At the r²SCAN level, an O atom (bonded to 1 In and 2 Ga; 2.97 Å from the defect) (the higher in shift of 2 such) at an O vacancy holding one H (charge +1; as H on metal; the missing O was bonded to 2 In and 1 Ga; nearest metals Ga at 1.8 Å, In at 2.2 Å, In at 3.0 Å, Ga at 3.7 Å and Ga at 3.7 Å) in InGaZnO4 with an amorphous structure (remark: not checked against measurements; a learned potential made the glass; without the cell's charged background, about 0.2 eV higher per unit of positive charge; with the core hole its sign may differ) shows an initial-state ΔBE(O 1s) vs. the O mean in the defect-free film of 0.14 eV and an initial-state ΔBE(O 1s) vs. the same atom without the defect of 0.14 eV.